Calculated properties

Calculations on gaseous TaO(OMe) (name: methoxooxotantalum) with binary-encounter-Bethe (BEB) theory on G0W0 levels//ωB97X-D3(BJ) (remark: not checked against measurements; spin-contaminated) yield an electron-impact ionization rate constant (Maxwellian EEDF, Te = 2 eV) of 9.5e-16 m³/s, an electron-impact ionization rate constant (Maxwellian EEDF, Te = 3 eV) of 4.9e-15 m³/s, an electron-impact ionization rate constant (Maxwellian EEDF, Te = 5 eV) of 2.3e-14 m³/s and an electron-impact ionization rate constant (Maxwellian EEDF, Te = 10 eV) of 9.5e-14 m³/s.